Simulation summary

tetragonal ordered PbS0.5Se0.5 (P4/mmm) by AM05 → cell volume per atom 27.4 Å³ per atom
orthorhombic ordered LaCuAl0.5Ga2.5 (Amm2), under uniaxial strain of +1.2% in the [001] direction by DFT-r2SCAN → electronic DOS in a window of about ±0.2 eV centered on the Fermi energy 0.325 states/eV per atom, ΔE vs. the undeformed cell 0.860 meV atom⁻¹, uniaxial normal stress (compression negative) 1.137 GPa
orthorhombic Zr4InBi (Cmmm), +3% (100) biaxial strain by MVS → electronic DOS in a window of about ±0.2 eV centered on the Fermi energy 0.569 states/eV per atom
Ga3Al2N4P (R3m), at 3 GPa by vdW-DF2 → electronic DOS in a window of about ±0.2 eV centered on the Fermi energy 0.065 states/eV per atom
monoclinic FeIr4 (C2/m), -3% (001) biaxial strain by PBEsol+DMFT → max. long-lived d moment (PM state) 1.018 Bohr magnetons, max. d-shell μ_inst 2.066 Bohr magnetons, ratio of the quasiparticle effective mass to the band mass 1.550
trigonal ordered Hg0.125Zn0.875S0.875Se0.125 (P3m1) by DFT-r2SCAN → electron effective mass 0.18 m_e
triclinic C4H20B4Cl2N2O6 (P-1), pressure: 0.5 GPa by HSE06+D3 → dilatation ΔV/V -3.326 %
rhombohedral CuGePSe (R3m) by DFT-r2SCAN → electronic DOS in a window of about ±0.2 eV centered on the Fermi energy 0.131 states/eV per atom
rhombohedral LaF2I (R-3m) by PET-OMAD-S+D3(BJ) (machine-learned potential) → cell volume per atom 20.6 Å³ per atom
HgAsP (C2) by DFT-r2SCAN (remark: doubtful: it includes the strain energy of another functional's geometry) → E_form 0.12 eV atom⁻¹
trigonal TaTi5C4 (P3m1) by vdW-DF-C09 → electronic DOS in a window of about ±0.2 eV centered on the Fermi energy 0.531 states/eV per atom, spin polarization P close to the Fermi level 10.96 %, maximum local spin moment 0.209 Bohr magnetons
anti-CdCl2-type Cs2O (R-3m), +3% biaxial strain in the (0001) plane by DFT-PBEsol → computed energy band gap 0.82 eV; vs expt.: unstrained Cs2O (R-3m): band gap 2.0 eV
rhombohedral FeInF6 (R-3m) by optB88-vdW (remark: not the ground state) → net magnetic moment μ 0.27 μB/atom
rhombohedral Ta2GaC (R-3m) by PET-MAD-S 1.6 (machine-learned potential) (remark: without LO-TO splitting) → highest Γ-point phonon frequency 621 1/cm
monoclinic ZnN6 (C2) by HSE06+BSE → binding energy of the lowest zero-momentum exciton 2.632 eV, EX (lowest bright state) 4.205 eV
Ti3SnO8 (P2), -0.75% uniaxial strain along [100] by DFT-r2SCAN → electron effective mass 1.54 m_e